Computed values

r²SCAN gives the (001) surface of HfCd (P4mm) an E_ads(O) from r2SCAN of 0.16 eV.
r2SCAN+U predicts that the (1-11) surface of Ni17Ga6O26 (P1) has a specific surface energy of 1.50 J m-2.
r²SCAN predicts that Mg3Sr4(114) (No. 139) has a specific surface energy of 0.49 J m-2.
GGA-PBEsol predicts that K2Ag7Cd8 (P-3) has a calculated density of 6.54 g/cm³, a formation energy with respect to competing phases of 43 meV per atom and a N(EF) of 0.45 per eV per atom.
HSE06 gives Ga16In8PN23 (No. 6) a calculated electronic band gap Eg with SOC included of 1.91 eV, a calculated density of 6.41 g/cm³ and a formation energy with respect to competing phases of 93 meV per atom.
r²SCAN gives AuNiFe7B8 (No. 59) (remark: the magnetic order is undecided) a largest site-resolved magnetic moment of 2.10 μB, a net magnetization of 0.72 T, a magnitude of the spin polarization at the Fermi level of 24 % and a FM stabilisation energy against the most favourable competing order of 0.0 meV per magnetic atom.
r²SCAN predicts that LiTa3O8 (P21/c) has a magnetization M of 0.00 μB per atom.
a search for surface states (r2SCAN) predicts that tetragonal bismuth titanate (remark: a learned potential puts a cut that couldn't be used 0.13 J/m² lower; the crystal distorts in a learned potential) has a calculated energy depth to which empty surface states extend into the bandgap of 0.00 eV, a calculated energy by which filled surface states extend into the bandgap of 0.00 eV and a calculated combined extension of occupied and unoccupied surface states into the gap of 0.00 eV.
RPBE predicts that Au10Ag2Cu21Pd3(001) (No. 12) (slab: large) (remark: relaxed again to a volume 9% larger than its try's) has a RPBE-calculated oxygen adsorption energy ΔE_O* of 2.76 eV, a RPBE-calculated adsorption energy E_ads for OOH of 4.38 eV and a RPBE adsorption energy difference ΔE_O − ΔE_OOH of -1.61 eV.
r²SCAN gives Ta2HfN4 (No. 63) a V/N of 11.1 Å3/atom.
r2SCAN+U predicts that Magnéli phase Ti9O17 has a magnetization M of 0.00 μB per atom.
r²SCAN predicts that Cu3Au-type PbPt3 has a calculated density of 19.19 g/cm³, a formation energy with respect to competing phases of 37 meV per atom, a cohesive energy per atom of 5.08 eV atom⁻¹ and a N(EF) of 0.29 per eV per atom.
r²SCAN gives CrBaO3 (No. 62) (remark: the magnetic order is undecided) a magnetization M of 0.40 μB per atom.
revTPSS gives Ni3GaGeSi4 (P3m1) a calculated density of 5.90 g/cm³ and a N(EF) of 0.26 per eV per atom.
r²SCAN gives Ta3LaO9 (No. 62) a K0 of 189 GPa.
r²SCAN gives thallium(I) hexafluorosilicate (No. 186) a magnetization M of 0.00 μB per atom.